Computed values

Crystal  Space group  Method  Remark  Result
SrBa₂Li₃P₃  R32, no. 155  DFT-PBEsol  -  hole conductivity effective mass (directional harmonic mean) 0.187 m0; Voigt–Reuss–Hill shear modulus 26.88 GPa; aggregate Young's modulus Y (VRH) 66.56 GPa; maximum zone-centre vibrational frequency of the computational cell 402.5 1/cm; mixing enthalpy with respect to P6̄m2 LiSrP and P6̄m2 LiBaP 6.431 meV/atom; Poisson's ratio (Hill) 0.238
HgMg₅Se₄Te₂  P3m1, no. 156  TASK  -  hole conductivity effective mass (directional harmonic mean) 0.540 m0
AlRbSe₂  I4/mcm, no. 140  DFT (LDA)  -  hole conductivity effective mass (directional harmonic mean) 0.587 m0
cubic perovskite MgCsCl₃  Pm3̄m, no. 221  DFT-r2SCAN  doubtful  hole conductivity effective mass (directional harmonic mean) 1.330 m0
MgTiRhAl  F-43m  mTASK  -  hole conductivity effective mass (directional harmonic mean) 0.892 m0
CsClF₂  R3̄m, no. 166  r2SCAN+D4  doubtful  hole conductivity effective mass (directional harmonic mean) 4.212 m0
SrHOI  P6₃mc, no. 186  DFT-r2SCAN  -  hole conductivity effective mass (directional harmonic mean) 0.890 m0
ordered Hg₀.₂Zn₀.₈Se₀.₈Te₀.₂  Imm2, no. 44  DFT-PBEsol  doubtful: the gap is so narrow that the bands may be inverted  hole conductivity effective mass (directional harmonic mean) 0.479 m0
Be₄Se₃O  P4̄3m, no. 215  AM05  -  hole conductivity effective mass (directional harmonic mean) 0.463 m0; Voigt–Reuss–Hill shear modulus 65.61 GPa; aggregate Young's modulus Y (VRH) 160.1 GPa; elastic stiffness coefficient c11 158.4 GPa; elastic stiffness coefficient c12 63.80 GPa
ordered Mg₀.₅Cd₀.₅S₀.₅Se₀.₅  P3m1, no. 156  DFT-PBEsol  -  hole conductivity effective mass (directional harmonic mean) 0.497 m0
BiIrLiAsO₆  R3, no. 146  DFT-PBEsol  doubtful  hole conductivity effective mass (directional harmonic mean) 3.397 m0
BaSb2O6  Pbam  DFT-PBEsol  -  hole conductivity effective mass (directional harmonic mean) 1.419 m0; Voigt–Reuss–Hill shear modulus 72.62 GPa; aggregate Young's modulus Y (VRH) 183.5 GPa; Poisson's ratio (Hill) 0.264; aggregate compressional wave velocity V_P 5.924 km/s
K₃PSe₃S  Cm, no. 8  DFT-r2SCAN  doubtful  hole conductivity effective mass (directional harmonic mean) 2.859 m0
WMgO₄  I4₁/a, no. 88  DFT-HSE06  doubtful  hole conductivity effective mass (directional harmonic mean) 1.704 m0
AuScO₂  R3̄m, no. 166  vdW-DF2  -  hole conductivity effective mass (directional harmonic mean) 0.539 m0; Voigt–Reuss–Hill shear modulus 44.04 GPa; aggregate Young's modulus Y (VRH) 118.2 GPa; elastic stiffness coefficient c11 193.9 GPa; elastic stiffness coefficient c12 62.91 GPa
BiMgBaH  P3m1, no. 156  DFT-r2SCAN  -  hole conductivity effective mass (directional harmonic mean) 0.591 m0
ordered Ba₀.₂Sr₀.₄Ca₀.₄Te  C2/m, no. 12  PBEsol+D3  -  hole conductivity effective mass (directional harmonic mean) 0.312 m0; mixing enthalpy with respect to C2/m BaCa₄Te₅ and C2/m BaSr₄Te₅ 6.200 meV/atom
NbTlNa₂O₄  I4̄2m, no. 121  GAM  -  hole conductivity effective mass (directional harmonic mean) 3.263 m0; Voigt–Reuss–Hill shear modulus 11.74 GPa; aggregate Young's modulus Y (VRH) 31.89 GPa; elastic stiffness coefficient c11 79.75 GPa; elastic stiffness coefficient c12 27.31 GPa
Ga₂Al₃P₃Se₃  Pmm2, no. 25  DFT-PBEsol  -  hole conductivity effective mass (directional harmonic mean) 0.687 m0; Voigt–Reuss–Hill shear modulus 31.30 GPa; aggregate Young's modulus Y (VRH) 79.26 GPa; maximum zone-centre vibrational frequency of the computational cell 446.3 1/cm; mixing enthalpy with respect to Pmm2 Ga₅P₃Se₃ and Pmm2 Al₅P₃Se₃ -7.160 meV/atom; Poisson's ratio (Hill) 0.266
Ru₃As₂P₁₀  P1, no. 1  DFT-r2SCAN  doubtful  hole conductivity effective mass (directional harmonic mean) 0.582 m0
ordered Mg₀.₇₅Zn₀.₂₅S₀.₅Te₀.₅  R3m, no. 160  N12  -  hole conductivity effective mass (directional harmonic mean) 0.403 m0
ordered InP₀.₅As₀.₅  C2/m, no. 12  DFT-r2SCAN  -  hole conductivity effective mass (directional harmonic mean) 0.111 m0
Cd₃BeSe₄  I4̄2m, no. 121  DFT-PBEsol  -  hole conductivity effective mass (directional harmonic mean) 0.232 m0; Voigt–Reuss–Hill shear modulus 21.12 GPa; aggregate Young's modulus Y (VRH) 56.49 GPa; elastic stiffness coefficient c11 76.19 GPa; elastic stiffness coefficient c12 49.00 GPa
PbRb₂Cl₆  P3̄m1, no. 164  mBEEF  doubtful  hole conductivity effective mass (directional harmonic mean) 2.602 m0